Simulation summary

gaseous GaH3(NMe3), name: trihydrido(trimethylamine)gallium; binary-encounter-Bethe (BEB) theory on Hartree-Fock orbitals with an ωB97M-V threshold (remark: this method missed its lab check); peak electron-impact total ionization cross section (TICS): 14.4 Å²
gaseous 4-MeOC6H4NH2, name: 4-methoxyaniline; binary-encounter-Bethe (BEB) theory on G0W0 levels//ωB97X-D3(BJ) (remark: this method missed its lab check); peak electron-impact total ionization cross section (TICS): 21.4 Å²
gaseous AlMe2(OH), name: hydroxodimethylaluminium; binary-encounter-Bethe (BEB) theory on Hartree-Fock orbitals with an ωB97M-V threshold (remark: this method missed its lab check); peak electron-impact total ionization cross section (TICS): 10.5 Å²
gaseous Bi(NH2)3, name: triamidobismuth; binary-encounter-Bethe (BEB) theory on Hartree-Fock orbitals with an ωB97M-V threshold (remark: this method missed its lab check); peak electron-impact total ionization cross section (TICS): 12.2 Å²